formula	symmetry	functional	remark	ΔE_mix vs. I4/mmm Ag8Al and I4/mmm Au8Al [meV atom⁻¹]
AlAu6Ag2	Immm, no. 71	AM05	doubtful: it includes the strain energy of another functional's geometry	-36.03